compound & case & theory & remark & ΔE_ads, reactive, from the gas phase (exothermic < 0) [eV] \\
\hline
1,3-dimethylimidazol-2-ylidene adsorbed on α-cristobalite SiO2(101) with 4.9 single silanols per nm² & coverage 0.61 per nm², reacted: C5H9N2 (with H from the surface, unbound) & RPBE-D3//r²SCAN+rVV10 & the same calculation in r2SCAN+rVV10 missed its lab check & -1.74 \\
HBr on am-Al2O3 with a surface OH concentration of 7.2×10¹⁴ cm⁻² & coverage 0.90 per nm², reacted: split into Br (unbound) and H (on O), 1 Br-H bond opened & rev-vdW-DF2//r²SCAN+rVV10 & not checked against measurements; one small patch, and a learned potential made the glass; the surface is metastable, as it has a lower form; other products may be lower & -1.20 \\